DFT results

1. tetragonal Ba2CoAuN (P4/mmm, #123), +1% biaxial strain in the (001) plane, other dimensions held: PBEsol+DMFT maximum dynamically screened moment of a d shell in the paramagnetic state 1.323 μB, largest instantaneous d-shell magnetic moment 1.915 μB, quasiparticle mass enhancement factor m*/m_b 3.609